Computed values

PBEsol gives a single C adatom on the W(211) surface a shortest adatom–W bond length at the global-minimum site of 2.11 Å, an adatom z coordinate at its ground-state site, with the clean surface's topmost atom at z = 0 of 0.43 Å, a Bader charge in the most favourable adsorption site of -1.26 e and a magnitude of the adatom's Hirshfeld magnetic moment (spin only) at the lowest-energy site of 0.00 μ_B.